Calculated properties

According to r2SCAN+rVV10, calibrated, Rb3SbCl6 [Fm-3m, no. 225] has an IS (121Sb) of -11.09 mm/s.

At the r2SCAN+rVV10, calibrated level, Li3SbBr6 [C2/m] shows an IS (121Sb) of -9.83 mm/s.

At the r2SCAN+rVV10, calibrated level, double perovskite Rb2AgSbCl6 shows an IS (121Sb) of -10.37 mm/s.

At the r2SCAN+rVV10, calibrated level, RbMgSbCl6 [F-43m, no. 216] shows an IS (121Sb) of -10.86 mm/s.